Simulation summary

Sc4Sb2TeSe in P2/m
functional: r2SCAN
modulus of rigidity: 43.3 GPa
Young's modulus: 108 GPa
transverse contraction ratio: 0.25
density ρ: 5.40 g cm⁻³
bulk modulus of elasticity: 71.1 GPa
universal anisotropy index A^U: 0.84

CaMgIrSn in Cmc21
functional: r2SCAN
modulus of rigidity: 35.4 GPa
Young's modulus: 90.6 GPa
transverse contraction ratio: 0.28
density ρ: 7.13 g cm⁻³
bulk modulus of elasticity: 67.8 GPa
universal anisotropy index A^U: 0.59

indium(I) fluoride in P4/nmm
functional: r2SCAN+rVV10
modulus of rigidity: 16.2 GPa
Young's modulus: 38.2 GPa
transverse contraction ratio: 0.18
density ρ: 6.03 g cm⁻³
bulk modulus of elasticity: 19.1 GPa
universal anisotropy index A^U: 3.5

LaRh2Ga2 in P4/nmm
functional: r2SCAN
modulus of rigidity: 32.2 GPa
Young's modulus: 89.0 GPa
transverse contraction ratio: 0.38
density ρ: 8.54 g cm⁻³
bulk modulus of elasticity: 126 GPa
universal anisotropy index A^U: 0.07